crystal	space group	system	functional	remark	top zone-centre optical mode [cm-1]
hexagonal Zr2CTe	P6_3/mmc, #194	-	PET-MAD-S 1.6 (machine-learned potential)	without LO-TO splitting	510
GaB2P3	P3m1	-1.6% biaxial strain in the (0001) plane	GGA-PBEsol	without LO-TO splitting	749